Computed values

triclinic LaHgMo2O8 (P-1, No. 2) was studied in r2SCAN, where its calculated bandgap energy equals 3.20 eV.
trigonal LiGa2Ge2 (P3m1, No. 156) was studied in r2SCAN+rVV10, where its energy above the lowest-energy combination of other phases equals 51 meV per atom and its electronic DOS g(E_F) equals 0.32 per eV per atom.
cubic Li2TlSb (Fm-3m, No. 225) was studied in HSE06, where its calculated lowest direct bandgap equals 0.51 eV, its mass density equals 6.45 g cm⁻³ and its energy above the lowest-energy combination of other phases equals 31 meV per atom.
Within HSE06, rhombohedral LuCu2Se2I (R-3m, No. 166) is found to have a net magnetic moment μ of 0.00 μB per atom.
orthorhombic Nd3Bi7 (Cmmm, No. 65) was studied in r2SCAN+rVV10, where its V/N equals 30.7 Å³/atom.
Within HSE06, tetragonal NaHf2N3 (I4/mmm, No. 139) is found to have a calculated lowest direct bandgap of 2.78 eV and a mass density of 7.83 g cm⁻³.
Heusler Pd2TiAl (Fm-3m) was studied in r2SCAN, where its net magnetic moment μ equals 0.00 μB per atom.
Within HSE06, tetragonal Rb5Lu3F14 (P4/mnc, No. 128) is found to have a calculated bandgap energy of 8.22 eV.
cubic MnRu (Pm-3m, No. 221) was studied in r2SCAN, where its V/N equals 13.4 Å³/atom.
C15 TaV2 (Fd-3m, No. 227) was studied in r2SCAN, where its mass density equals 10.50 g cm⁻³, its energy above the lowest-energy combination of other phases equals 15 meV per atom, its energy of cohesion equals 5.89 eV/atom and its electronic DOS g(E_F) equals 1.72 per eV per atom.
Within PBEsol, cubic Cs2CeF6 (Fm-3m, No. 225) is found to have a calculated lowest direct bandgap of 3.34 eV.
Within isotropic Eliashberg theory in r2SCAN, tetragonal Rh3H8 (I4/mmm, No. 139) is found to have a superconducting critical temperature T_c (isotropic Migdal–Eliashberg, r2SCAN) of 0.0 K.
Within r2SCAN+rVV10, ZrTi2S6 (C2/m) is found to have a mass density of 3.41 g cm⁻³, an energy above the lowest-energy combination of other phases of 14 meV per atom and an energy of cohesion of 5.40 eV/atom.
orthorhombic RbCu2I3 (Cmcm, No. 63) was studied in r2SCAN+rVV10, where its formation energy per atom equals -0.69 eV/atom.
orthorhombic ThPd5 (Cmmm, No. 65) was studied in r2SCAN, where its net magnetic moment μ equals 0.00 μB per atom.
tetragonal Zn2AuAlSe4 (I-4, No. 82) was studied in r2SCAN, where its net magnetic moment μ equals 0.00 μB per atom.
Within r2SCAN+rVV10, trigonal Y2O2Se (yttrium oxyselenide) (P-3m1, No. 164) is found to have a V/N of 17.1 Å³/atom.
Zn2VO3(IO4) (Pc) was studied in HSE06, where its calculated bandgap energy equals 4.25 eV.
Within r2SCAN, Nb5GaB2 (I4/mcm) is found to have a net magnetic moment μ of 0.00 μB per atom.
Within PBEsol, hexagonal PrPt4B (P6/mmm, No. 191) is found to have a signed spin polarisation of the current (majority +, minority −) of 0.0 % and a largest minus smallest principal plasma frequency of 2.72 eV.
Within r2SCAN, hexagonal Re2Os4AlB5 (P-6m2, No. 187) is found to have a V/N of 11.1 Å³/atom.
LaReRuSi2 (I-4m2) was studied in r2SCAN, where its formation energy per atom equals -0.67 eV/atom.
Within vdW-DF-cx, tetragonal TaNbS (P4/nmm, No. 129) is found to have a net magnetic moment μ of 0.00 μB per atom.
Within r2SCAN, monoclinic BiAuO2 (C2/c, No. 15) is found to have a V/N of 19.1 Å³/atom.